According to PBE0-D3(BJ)//ωB97X-D3(BJ), the product complex of the gas-phase abstraction Ru(CH2CHCH2)2(cod) + CH3 → Ru(cyclo[CH2CH2CHCHCH2CHCHCH])(CH2CHCH2)2 + CH4 (doublet; cod: 1,5-cyclooctadiene) (remark: not checked against measurements) has a relative enthalpy at 298 K (vs. separated reactants) of -64.3 kJ/mol.
According to TASK on r2SCAN geometries, cubic ZnS (F-43m) with Br on 1.56% of the S sites (4.0×10²⁰ cm⁻³) (periodic array of neutral dopants, at the undoped r2SCAN lattice, no spin-orbit coupling) (remark: not checked against measurements) has a Fermi level position above the CBM of 0.631 eV.
According to LAK on r2SCAN geometries, an O atom (bonded to 1 In and 3 Zn; 2.73 Å from the defect) at two interstitial H from a split H2 (charge 0; as one H on metal and a hydroxyl; the metals nearest to either H are Zn at 1.6 Å, Zn at 1.7 Å, Zn at 2.5 Å, Zn at 2.5 Å and In at 2.7 Å) in amorphous In-Zn-O with In:Zn = 1:3 (remark: such values missed their lab check; a learned potential made the glass; includes a lasting rearrangement of the glass) has a ¹⁷O quadrupole coupling constant (C_Q) of -1.01 MHz.
According to binary-encounter-Bethe (BEB) theory on G0W0 levels//ωB97X-D3(BJ), gaseous AlCl2(hfac) (name: dichloro(hexafluoroacetylacetonato)aluminium) (remark: not checked against measurements) has a total electron-impact ionization cross section Q_ion(12 eV) of 0.0927 Å², a total electron-impact ionization cross section Q_ion(15 eV) of 1.77 Å², a total electron-impact ionization cross section Q_ion(20 eV) of 5.91 Å², a total electron-impact ionization cross section Q_ion(30 eV) of 13.9 Å², a total electron-impact ionization cross section Q_ion(50 eV) of 22.0 Å² and a total electron-impact ionization cross section Q_ion(70 eV) of 24.9 Å².
According to rev-vdW-DF2//r2SCAN+rVV10, the reaction Hf* + 4 F* + 2 CO(g) → Hf vacancy + HfF4(CO)2(g) at a top Hf atom (originally bonded to 6 F; already out on the surface, 6.3 Å from its lattice site) on fluorinated monoclinic HfO2(-111), with 18.3 F per nm² (in a rebuilt form of the surface, 1.31 nm² cell) (remark: not checked against measurements; the surface has many rebuilt forms, and lower ones may exist; the surface is metastable, as it has a lower form) has an energy of the overall reaction per atom removed of 1.52 eV.
At the r²SCAN level, the Si_Ga–Zn_Ga pair in monoclinic gallium oxide (charge 0, at a 4-fold site of Ga, C1 symmetry, local vibrational mode: the 2nd highest of 4, mainly a stretch of O-Si) (remark: its lab check passed, but had no case like this) shows a ²⁸Si→³⁰Si isotope shift of the harmonic frequency for the defect's Si atom of -10.0 1/cm and a Δω_harm (¹⁶O → ¹⁸O at an O site 1.65 Å from the defect Si) of -15.5 1/cm.
According to PBE0-D3(BJ)//ωB97X-D3(BJ), the gas-phase dissociation Cu(dmae)2 → Cu(dmae) + dmae (dmae: 2-dimethylaminoethoxo) (remark: not checked against measurements) has a bond dissociation energy at 0 K of 3.59 eV.
According to r2SCAN on PBEsol geometries, amorphous Co35W65 (melt-quenched, begun with parallel moments) (remark: not fully relaxed; this functional tends to overestimate metals' moments; a learned potential made the glass) has a Fermi-level density of states of 0.83 states/(eV atom).
At the r2SCAN-D4//ωB97X-D3(BJ) level, the reactant complex of the gas-phase protolysis In(CH3O)2F + CH3OH → In(CH3O)3 + HF (singlet) (remark: not checked against measurements) shows a relative enthalpy at 298 K (vs. separated reactants) of -82.8 kJ/mol.
According to HSE06//r2SCAN+rVV10, the removal of one surface atom as SiI(g) on Si(110), with one H on each top Si atom, after replacing 7.2 H per nm² by I (1.25 nm² cell) (remark: not checked against measurements; a rebuilt layer, which a real surface needn't reach; an upper bound) has an E_removal (easiest site found, any ligands from the surface) of 4.79 eV.
According to RPBE//rev-vdW-DF2, the reaction Pt(CH3)3(Cp)* → Pt(cyclo[CCHCHCHCH])(CH3)3* + H* on Si-terminated PtSi(011) (axes b < a < c) precovered with 2.5 H per nm² (1.58 nm² cell) has a transition-state energy relative to that on the clean surface, both referenced to the gas phase of -0.01 eV.
According to PBEsol on rescaled r2SCAN geometries, the C-F pair (interstitial C and F off-centre on a vacant Ru site) in Ru (space group P63/mmc) (96-site supercell, 4.79 Å apart, sharing no host neighbours, C beside 6 Ru, F beside 3 Ru) (remark: not checked against measurements; may include binding to the vacancy beside F; the interaction reaches far, so further shells and periodic images may matter) has an E_bind (> 0 attractive, < 0 repulsive) of 0.169 eV.